Simulation summary

BaPbCoGe2 (barium lead cobalt germanide) (space group I4mm) was studied in r²SCAN, where its V/N equals 22.5 A^3/atom.
Within r²SCAN, chalcopyrite CuTlTe2 (under +3.38% shear between [100] and [001]) is found to have a mean nearest-neighbour (NN) spacing of 2.654 Å, a shortest Te–neighbor distance in the first coordination shell of 2.569 Å and a longest Te bond length in the first coordination shell of 2.583 Å.
InSb4Te7 (space group P-3m1) was studied in OFR2 (remark: doubtful: it includes the strain energy of another functional's geometry), where its formation energy from the elements equals -0.16 eV/atom.
Within PBEsol, Y4AsSb2Se (space group P2/m) is found to have a Debye temperature derived from elastic moduli of 307.5 K.
Within PBEsol, intermetallic Fe5Co6Ga (space group Cmmm) (under +0.75% shear between [001] and [010]) is found to have a mean nearest-neighbour (NN) spacing of 2.410 Å, a shortest Fe–neighbor distance in the first coordination shell of 2.392 Å and a longest Fe bond length in the first coordination shell of 2.455 Å.
Zr2Au2C (zirconium gold carbide) (space group R-3m) (in the unit cell of Ti2Au2C) was studied in HSE06, where its elastic constant C33 equals 479.6 GPa, its elastic constant C44 equals 117.9 GPa, its νH equals 0.345, its longitudinal wave velocity of the polycrystalline aggregate equals 5.453 km s⁻¹, its polycrystalline transverse sound velocity equals 2.650 km s⁻¹ and its Debye temperature derived from elastic moduli equals 362.7 K.
intermetallic MnPd2Au (space group Fm-3m) was studied in MACE-MPA-0 (machine-learned potential), where its V/N equals 16.2 A^3/atom.
C2N2Te3 (space group Pnma) was studied in evGW@r2SCAN, where its calculated Eg^dir equals 3.605 eV.
Within MN15-L, rutile VO2 (-1.5% uniaxial strain parallel to [110]) is found to have a density of states N(E) averaged over approximately EF ± 0.2 eV of 0.418 states/eV per atom, a near-EF spin polarization of 100 % and a maximum local spin moment of 1.265 μB.
ZrS2 (space group P63mc) was studied in rev-vdW-DF2, where its V/N equals 22.7 A^3/atom.
Within r²SCAN, LaEuAg2Cu2Ge4 (space group C222) (in the unit cell of SrEuAg2Cu2Ge4) is found to have a net spin moment of 0.69 μ_B/atom.
intermetallic Rh2Sn3Pb (space group Fmm2) was studied in HSE06, where its V/N equals 20.0 A^3/atom.